Simulation summary

r2SCANh predicts that TiGe₂₃N₃₂ (R3̄m) has a formation energy of -0.12 eV per atom. r2SCAN gives BaSrSF₂ (P3m1) a volume of 22.8 Å³ per atom. r2SCAN predicts that YCoC2 (P41) (remark: the magnetic order is undecided) has a largest atomic moment of 0.30 μB, a magnetisation of 0.00 T and a lead of parallel spins over the best other order of -3 meV per magnetic atom. r2SCAN gives a V_O⁰ center in Sr₁₄Ni₇O₂₇ (Immm) (at the O-rich extreme) a formation energy of 0.35 eV. PBEsol gives AgAsSe2 (P-1) a shear modulus of 11 GPa and a Young's modulus of 28 GPa. r2SCAN predicts that ScZr₁₁N₁₆ (Pm) has a formation energy of -1.69 eV per atom. r2SCAN gives the (0001) face of Li₃Mg₂₂ZrGe₁₃ (R3) (remark: on the Mg12Zr side of (0001), with the saddle 0.64 eV below the gas) a barrier to splitting gaseous NH3 in r2SCAN of 0.00 eV. r2SCAN gives LiTbSe₂ (R3̄m) a density of 5.76 g/cm³ and an energy above competing phases of -50 meV/atom. r2SCAN+rVV10 predicts that the (110) face of PtAg₂ (Cmcm) has a work function of 4.41 eV. r2SCAN predicts that ScIn₇O₁₂ (R3) has a formation energy of -2.07 eV per atom. HSE06 gives In₄GaAl₃P₈ (P1) a calculated least direct gap of 2.36 eV. r2SCAN predicts that ThRu₃ (Cmcm) has a formation energy of -0.14 eV per atom. r2SCAN gives CsIr₃O₆ (Cmcm) a net magnetic moment of 0.00 μB per atom. r2SCAN+rVV10 predicts that K₃YRh₂Te₆ (C2/m) has a density of 5.41 g/cm³, an energy above competing phases of 100 meV/atom and a cohesive energy of 3.75 eV/atom. HSE06 predicts that Ni₂CuGe₃ (P6₃/mcm) has a calculated band gap of 0.00 eV. r2SCAN+rVV10 predicts that NaAg₃Ge₄Si₃S₁₂ (R3c) has a volume of 22.3 Å³ per atom. HSE06 predicts that CsHfAsSe (P2₁/m) has a calculated band gap of 0.82 eV. r2SCAN predicts that Li₃As₄O₁₂ (C2/m) has a formation energy of -1.39 eV per atom. r2SCAN gives ThNi₂Si₂C (I4/mmm) a volume of 14.5 Å³ per atom. PBEsol gives the (001) face of CsRbPdGe₂ (P1̄) a surface energy of 0.24 J/m². r2SCAN gives Y₃Ni₂C₄I (Amm2) a net magnetic moment of 0.00 μB per atom. r2SCAN gives TaCu₃Po₃Se (Pma2) a bulk modulus of 34 GPa. r2SCAN+U+rVV10 gives Cu₅O₅N (P1̄) an energy above competing phases of 101 meV/atom. r2SCAN predicts that the (110) face of Nb₄FeGa (P4/mcc) has a work function of 3.20 eV.